First-principles data

When an In atom (with a share of the trapped electrons; neighbours O at 2.08, 2.13 and 2.29 Å; nearest metal In at 3.08 Å; 1.74 Å from the defect) at an O vacancy (charge 0; the missing O was bonded to 2 In and 1 Ga; nearest metals In at 1.7 Å, In at 2.1 Å, Ga at 2.4 Å, Ga at 3.1 Å and Ga at 3.4 Å) in InGaZnO4 quenched into the amorphous state at 270 K ps⁻¹ is calculated with HSE06 on r2SCAN geometries (remark: such values missed their lab check, which had only other elements; a learned potential made the glass; the structure isn't a minimum in HSE06), the C_Q (e²qQ/h) of ¹¹⁵In is 268 MHz and the EFG tensor asymmetry is 0.83.